Computed values

## Ca3Pd4Ga2 (C2/m)
r²SCAN results
Ca 3d contribution to N(EF) in states per eV per Ca atom: 0.26
Pd 4d contribution to N(EF) in states per eV per Pd atom: 0.19
Ga 4s contribution to N(EF) in states per eV per Ga atom: 0.067
Ga 4p contribution to N(EF) in states per eV per Ga atom: 0.75

## tetragonal Hf2Rh9Sn (P4/mmm)
r²SCAN results
Hf 5d contribution to N(EF) in states per eV per Hf atom: 0.39
Rh 4d contribution to N(EF) in states per eV per Rh atom: 0.71
Sn 5s contribution to N(EF) in states per eV per Sn atom: 0.078
Sn 5p contribution to N(EF) in states per eV per Sn atom: 0.22